scheelite-type KRuO4 was studied in DFT (PBEsol) (remark: doubtful: the average over energy may be far from the value at the Fermi level itself, and can even change the other way), where its density of states within about 0.4 eV of the Fermi energy equals 0.537 states/eV per atom and its spin polarization near E_F equals 54.93 %.

Fe (I4/mmm) (-1.5% biaxial strain in the (001) plane) was studied in DFT (r2SCAN), where its density of states within about 0.4 eV of the Fermi energy equals 1.012 states/eV per atom, its largest local magnetic moment (spin contribution) equals 2.357 μB, its total energy per atom referenced to zero strain equals 3.004 meV per atom and its average in-plane stress (σ_xx + σ_yy)/2 (tensile > 0) equals -4.298 GPa. As measured, unstrained Fe (γ (fcc), Fm-3m) has an ordered moment of 0.7 μB (for Fe, approximate, metastable γ-Fe at low temperature).

LiCo2 (P63/mmc) (ferromagnetic) was studied in DFT (PBE), where its density of states within about 0.4 eV of the Fermi energy equals 0.914 states/eV per atom, its spin polarization near E_F equals -61.02 % and its largest local magnetic moment (spin contribution) equals 1.670 μB.

Within WC, CaInCo2Al8 (Cmmm) is found to have a density of states within about 0.4 eV of the Fermi energy of 0.269 states/eV per atom.

DyLaRu6C4 (P6/mmm) (+1.2% biaxial strain in the (11-20) plane) was studied in DFT (r2SCAN), where its density of states within about 0.4 eV of the Fermi energy equals 0.468 states/eV per atom, its spin polarization near E_F equals -19.02 % and its largest local magnetic moment (spin contribution) equals 4.862 μB.

Within DFT (PBE), MnFe2Ni9 (P-3m1) (+1.5% isotropic strain within the (0001) plane) is found to have a density of states within about 0.4 eV of the Fermi energy of 0.802 states/eV per atom, a spin polarization near E_F of -37.69 % and a largest local magnetic moment (spin contribution) of 3.170 μB.

PtCo6CuAl8 (Pmmm) was studied in WC, where its density of states within about 0.4 eV of the Fermi energy equals 0.431 states/eV per atom.

Within DFT (PBE), YCr5Fe7 (Imm2) (+2% isotropic strain within the (001) plane) (remark: doubtful) is found to have a density of states within about 0.4 eV of the Fermi energy of 1.080 states/eV per atom, a spin polarization near E_F of -3.86 % and a largest local magnetic moment (spin contribution) of 1.991 μB.